Computed values

- gas-phase reaction BiMe2(hmds) → BiMe2 + hmds, hmds: bis(trimethylsilyl)amido: r2SCAN-D4//PBE0-D3(BJ) (remark: not checked against measurements) bond dissociation enthalpy (BDE) at 298 K 228.3 kJ/mol
- gas-phase reaction Bi(NMe2)2 → Bi(NMe2) + NMe2: CCSD(T)//PBE0-D3(BJ) (remark: not checked against measurements; a ground state's spin is unsure) bond dissociation enthalpy (BDE) at 298 K 139.2 kJ/mol
- the gas-phase reaction Ni(C2H4)(CO)3 → Ni(CO)3 + C2H4: PBE0-D3(BJ) (remark: this method missed its lab check) bond dissociation enthalpy (BDE) at 298 K 69.2 kJ/mol, entropy of reaction at 298 K and 1 bar 146 J/(mol K)
- the gas-phase reaction Si(OMe)3(Me-amd) → Si(OMe)3 + Me-amd, Me-amd: N,N'-dimethylacetamidinato: r2SCAN-D4//PBE0-D3(BJ) (remark: not checked against measurements) bond dissociation enthalpy (BDE) at 298 K 393.6 kJ/mol
- gas-phase reaction BMe2(O2CH) → BMe2 + O2CH: PBE0-D3(BJ) (remark: not checked against measurements) bond dissociation enthalpy (BDE) at 298 K 527.3 kJ/mol, entropy of reaction at 298 K and 1 bar 208 J/(mol K)
- gas-phase reaction AuCl(OH2) → AuCl + H2O: r2SCAN-D4//PBE0-D3(BJ) (remark: this method missed its lab check) bond dissociation enthalpy (BDE) at 298 K 121.8 kJ/mol
- gas-phase reaction Bi(NMe2) → Bi + NMe2: ωB97M-V//PBE0-D3(BJ) (remark: not checked against measurements; a ground state's spin is unsure) bond dissociation enthalpy (BDE) at 298 K 143.0 kJ/mol, free energy change ΔG for the reaction at 298 K, 1 bar 107 kJ/mol, free energy change ΔG for the reaction at 500 K, 1 bar 83 kJ/mol, free energy change ΔG for the reaction at 700 K, 1 bar 60 kJ/mol
- gas-phase reaction W(CO)5(PEt3) → W(CO)4(PEt3) + CO: ωB97M(2)//PBE0-D3(BJ) (remark: this method missed its lab check) bond dissociation enthalpy (BDE) at 298 K 187.4 kJ/mol
- the gas-phase reaction MnCp(vtms)(CO)2 → MnCp(vtms)(CO) + CO, vtms: vinyltrimethylsilane: ωB97M-V//PBE0-D3(BJ) (remark: this method missed its lab check; the functionals disagree widely) bond dissociation enthalpy (BDE) at 298 K 119.2 kJ/mol, free energy change ΔG for the reaction at 298 K, 1 bar 68 kJ/mol, free energy change ΔG for the reaction at 500 K, 1 bar 32 kJ/mol, free energy change ΔG for the reaction at 700 K, 1 bar -3 kJ/mol
- gas-phase reaction TiI2 → TiI + I: CCSD(T)//PBE0-D3(BJ) bond dissociation enthalpy (BDE) at 298 K 361.2 kJ/mol
- the gas-phase reaction AlCl2 → AlCl + Cl: r2SCAN-D4//PBE0-D3(BJ) (remark: not checked against measurements) bond dissociation enthalpy (BDE) at 298 K 326.2 kJ/mol
- the gas-phase reaction Ir(Me-amd)(cod) → Ir(cod) + Me-amd, Me-amd: N,N'-dimethylacetamidinato, cod: 1,5-cyclooctadiene: PBE0-D3(BJ) (remark: not checked against measurements) bond dissociation enthalpy (BDE) at 298 K 449.1 kJ/mol, entropy of reaction at 298 K and 1 bar 201 J/(mol K)
- gas-phase reaction AgCl(C2H4) → AgCl + C2H4: PBE0-D3(BJ) (remark: not checked against measurements) bond dissociation enthalpy (BDE) at 298 K 114.1 kJ/mol, entropy of reaction at 298 K and 1 bar 139 J/(mol K)
- gas-phase reaction W(CO)5(N2) → W(CO)5 + N2: ωB97M(2)//PBE0-D3(BJ) (remark: this method missed its lab check) bond dissociation enthalpy (BDE) at 298 K 103.0 kJ/mol
- gas-phase reaction TaCl4Br → TaCl4 + Br: r2SCAN-D4//PBE0-D3(BJ) bond dissociation enthalpy (BDE) at 298 K 295.7 kJ/mol
- gas-phase reaction GeCl4(C2H4) → GeCl4 + C2H4: PBE0-D3(BJ) (remark: not checked against measurements; a ligand is only loosely held) bond dissociation enthalpy (BDE) at 298 K 5.8 kJ/mol, entropy of reaction at 298 K and 1 bar 100 J/(mol K)
- gas-phase reaction Sr(tfac)2 → Sr(tfac) + tfac, tfac: trifluoroacetylacetonato: CCSD(T)//PBE0-D3(BJ) (remark: not checked against measurements) bond dissociation enthalpy (BDE) at 298 K 512.5 kJ/mol
- gas-phase reaction ScCl2(OMe) → ScCl2 + OMe: PBE0-D3(BJ) (remark: not checked against measurements) bond dissociation enthalpy (BDE) at 298 K 467.3 kJ/mol, entropy of reaction at 298 K and 1 bar 141 J/(mol K)
- the gas-phase reaction BMe2(NiPr2) → BMe2 + NiPr2: CCSD(T)//PBE0-D3(BJ) (remark: not checked against measurements) bond dissociation enthalpy (BDE) at 298 K 501.9 kJ/mol
- gas-phase reaction Ga(acnac)3 → Ga(acnac)2 + acnac, acnac: 4-methylamino-3-penten-2-onato: r2SCAN-D4//PBE0-D3(BJ) (remark: not checked against measurements; the program warned about an electronic state) bond dissociation enthalpy (BDE) at 298 K 333.2 kJ/mol
- gas-phase reaction TaCl4(OAc) → TaCl4 + OAc: ωB97M-V//PBE0-D3(BJ) (remark: not checked against measurements) bond dissociation enthalpy (BDE) at 298 K 412.8 kJ/mol, free energy change ΔG for the reaction at 298 K, 1 bar 354 kJ/mol, free energy change ΔG for the reaction at 500 K, 1 bar 313 kJ/mol, free energy change ΔG for the reaction at 700 K, 1 bar 274 kJ/mol
- gas-phase reaction AlCl2(NEtMe) → AlCl(NEtMe) + Cl: r2SCAN-D4//PBE0-D3(BJ) (remark: not checked against measurements) bond dissociation enthalpy (BDE) at 298 K 484.1 kJ/mol
- gas-phase reaction MgCp(hmds) → MgCp + hmds, hmds: bis(trimethylsilyl)amido: r2SCAN-D4//PBE0-D3(BJ) (remark: not checked against measurements) bond dissociation enthalpy (BDE) at 298 K 373.5 kJ/mol
- the gas-phase reaction Ir(acac)(CO)2 → Ir(CO)2 + acac, acac: acetylacetonato: r2SCAN-D4//PBE0-D3(BJ) (remark: not checked against measurements; spin-orbit coupling is treated only roughly) bond dissociation enthalpy (BDE) at 298 K 447.3 kJ/mol
- the gas-phase reaction SiH3Cl → SiH3 + Cl: ωB97M(2)//PBE0-D3(BJ) bond dissociation enthalpy (BDE) at 298 K 455.4 kJ/mol
- the gas-phase reaction GeCl2(NH3) → GeCl2 + NH3: ωB97M(2)//PBE0-D3(BJ) (remark: not checked against measurements) bond dissociation enthalpy (BDE) at 298 K 83.9 kJ/mol
- the gas-phase reaction MoCl3(NMe2)2 → MoCl2(NMe2)2 + Cl: ωB97M-V//PBE0-D3(BJ) (remark: a ground state's spin is unsure) bond dissociation enthalpy (BDE) at 298 K 262.2 kJ/mol, free energy change ΔG for the reaction at 298 K, 1 bar 226 kJ/mol, free energy change ΔG for the reaction at 500 K, 1 bar 201 kJ/mol, free energy change ΔG for the reaction at 700 K, 1 bar 177 kJ/mol
- gas-phase reaction CrO2(OtBu)2 → CrO2(OtBu) + OtBu: r2SCAN-D4//PBE0-D3(BJ) (remark: not checked against measurements) bond dissociation enthalpy (BDE) at 298 K 336.0 kJ/mol
- gas-phase reaction Si(OMe)3(OtBu) → Si(OMe)3 + OtBu: ωB97M-V//PBE0-D3(BJ) (remark: not checked against measurements) bond dissociation enthalpy (BDE) at 298 K 532.5 kJ/mol, free energy change ΔG for the reaction at 298 K, 1 bar 473 kJ/mol, free energy change ΔG for the reaction at 500 K, 1 bar 431 kJ/mol, free energy change ΔG for the reaction at 700 K, 1 bar 389 kJ/mol
- gas-phase reaction SiCl3(NHtBu) → SiCl3 + NHtBu: ωB97M-V//PBE0-D3(BJ) (remark: not checked against measurements) bond dissociation enthalpy (BDE) at 298 K 443.1 kJ/mol, free energy change ΔG for the reaction at 298 K, 1 bar 385 kJ/mol, free energy change ΔG for the reaction at 500 K, 1 bar 344 kJ/mol, free energy change ΔG for the reaction at 700 K, 1 bar 303 kJ/mol
- gas-phase reaction Co(CO)2(NO)(py) → Co(CO)2(NO) + pyridine, py: pyridine: ωB97M(2)//PBE0-D3(BJ) (remark: this method missed its lab check) bond dissociation enthalpy (BDE) at 298 K 144.7 kJ/mol
- the gas-phase reaction ZnCl(hfac) → ZnCl + hfac, hfac: hexafluoroacetylacetonato: ωB97M-V//PBE0-D3(BJ) (remark: not checked against measurements) bond dissociation enthalpy (BDE) at 298 K 412.3 kJ/mol, free energy change ΔG for the reaction at 298 K, 1 bar 355 kJ/mol, free energy change ΔG for the reaction at 500 K, 1 bar 315 kJ/mol, free energy change ΔG for the reaction at 700 K, 1 bar 275 kJ/mol